formula	symmetry	functional	bulk modulus [GPa]
Co3 Ir7	C2/m, no. 12	DFT-r2SCAN	304
Al1 Hf1 N2	P4/mmm, no. 123	DFT-r2SCAN	241
NaAlP	P-3m1	DFT-r2SCAN	25
Ga1 Gd1 Sn2	Cmcm, no. 63	DFT-r2SCAN	60
Gd2Ge2O7	P1	DFT-r2SCAN	121
PKU-5 (Al4B6O15)	-	DFT-r2SCAN	113
Ca1 Ni2 Zn3	P6/mmm, no. 191	DFT-r2SCAN	98
C2 Cl6 S7	P-1, no. 2	r2SCAN+D4	8
F6 Mn2 Pb1	P-31m, no. 162	DFT-r2SCAN	67
Fe13Zn3	Pm-3m	DFT-r2SCAN	164
Ag1 In2 Sb1 Te2	I-4m2, no. 119	r2SCAN+rVV10	45
SrBe2N2	I4/mcm	r2SCAN+rVV10	115
Al2 As1 P1	P-4m2, no. 115	r2SCAN+rVV10	85
B3 N6 Na1 Sr4	Im-3m, no. 229	DFT-r2SCAN	79
As1 Cu1 O4 Tl2	P2_1, no. 4	r2SCAN+U	25
Nd3Ni2Al5	Immm	DFT-r2SCAN	67
Ga2 Sr1 Te4	Cccm, no. 66	r2SCAN+rVV10	28
Ni1 Sr2 Zn1	R3m, no. 160	r2SCAN+rVV10	26
Sc3P2	Pnma	DFT-PBEsol	103
NiAs-type RhBi	-	DFT-r2SCAN	128
Sc2NiSi	P21/m	DFT-r2SCAN	101
As1 O5 P1	P2_12_12_1, no. 19	DFT-r2SCAN	120
Ba3 N2	R-3c, no. 167	DFT-r2SCAN	44
huntite (CaMg3(CO3)4)	-	DFT-r2SCAN	110